First-principles data

DFT-r2SCAN gives BaCu4Se4 (space group I4/m) a minimum Cu–Se interatomic distance of 2.38 Å and a minimum Ba–Se interatomic distance of 3.36 Å.
r2SCAN+rVV10 gives Tl2Sc2USe6 (space group C2/m) a minimum Sc–Se interatomic distance of 2.72 Å, a minimum U–Se interatomic distance of 2.83 Å and a minimum Tl–Se interatomic distance of 3.24 Å.
DFT-r2SCAN predicts that BaZn (space group Pm-3m, cubic) has a minimum Ba–Zn interatomic distance of 3.53 Å.
r2SCAN+U gives V₄O₇F₅ (space group P1, triclinic) a minimum V–O interatomic distance of 1.60 Å and a minimum V–F interatomic distance of 1.89 Å.
DFT-r2SCAN gives Ti4C3S (space group P63/mmc) a minimum Ti–C interatomic distance of 2.10 Å and a minimum Ti–S interatomic distance of 2.51 Å.
DFT-r2SCAN gives GdAl3(BO3)4 (space group C2) a minimum B–O interatomic distance of 1.36 Å, a minimum Al–O interatomic distance of 1.85 Å and a minimum Gd–O interatomic distance of 2.33 Å.
r2SCAN+rVV10 predicts that C₇H₆ClN₅Zn (space group Cc, monoclinic) has a minimum C–H interatomic distance of 1.08 Å, a shortest N–N distance of 1.29 Å, a minimum C–N interatomic distance of 1.33 Å, a shortest C–C distance of 1.38 Å, a minimum Zn–N interatomic distance of 1.99 Å and a minimum Zn–Cl interatomic distance of 2.20 Å.
DFT-r2SCAN gives ScFe12 (space group I4/mmm) a shortest Fe–Fe distance of 2.38 Å and a minimum Sc–Fe interatomic distance of 2.98 Å.
r2SCAN+rVV10 gives ordered Sr₂NI₀.₅Br₀.₅ (space group R-3m, rhombohedral) a minimum Sr–N interatomic distance of 2.64 Å, a minimum Sr–Br interatomic distance of 3.24 Å and a minimum Sr–I interatomic distance of 3.42 Å.
DFT-r2SCAN gives TaW₃Mo₈ (space group Immm, orthorhombic) a shortest Mo–Mo distance of 2.71 Å, a minimum W–Mo interatomic distance of 2.74 Å and a minimum Ta–Mo interatomic distance of 2.75 Å.
DFT-r2SCAN predicts that Pr₂Rh₃Ge (space group R-3m, rhombohedral) has a minimum Rh–Ge interatomic distance of 2.60 Å and a minimum Pr–Rh interatomic distance of 2.96 Å.
DFT-r2SCAN gives Ti2Pd9Sn (space group P4/mmm) a minimum Ti–Pd interatomic distance of 2.72 Å, a shortest Pd–Pd distance of 2.73 Å and a minimum Pd–Sn interatomic distance of 2.78 Å.